Simulation summary

Compound & System & Method & Remark & Result \\
\hline
clean (0001) facet of Ru & reaction Si(nPr)(OMe)3 → Si(nPr)(OMe)2* + OMe* (Si(nPr)(OMe)3 = trimethoxy(propyl)silane), lateral cell area: 1.01 nm² & RPBE//r2SCAN+rVV10 & not checked against measurements & reaction energy to the adsorbed products relative to the separated reactants (annealed surface) 0.44 eV \\
the reaction CCHC(C)O* → CCC(C)O* + H* on Mo(321) & - & r2SCAN+rVV10//rev-vdW-DF2 & not checked against measurements & energy of reaction with all species adsorbed separately -0.06 eV \\